Task: estimate the r2SCAN result for Ba2Ca7 (P-31m, No. 162).
Answer: volume 47.5 Å³ per atom